Within DFT (r2SCAN), cubic Sc4RhAl3 (Im-3m) is found to have a ρ_calc of 4.08 g/cm3, a decomposition energy (negative if stable) of 38 meV atom⁻¹, a cohesive energy of 4.65 eV per atom and a total density of states (TDOS) at E_F of 0.19 per eV per atom.
orthorhombic strontium zinc oxide (Pnma) was studied in DFT (r2SCAN), where its ρ_calc equals 5.59 g/cm3, its decomposition energy (negative if stable) equals -13 meV atom⁻¹ and its cohesive energy equals 4.56 eV per atom.